crystal & symmetry & case & method & result \\
\hline
Ge$_{6}$SSe$_{4}$Te & Cm & P = 1.5 GPa & DFT-HSE06 & calculated band-gap energy 0.45 eV \\
Co$_{3}$AgAl$_{3}$ & I4mm & - & PET-OMat-S (machine-learned potential) & bulk modulus K 106 GPa \\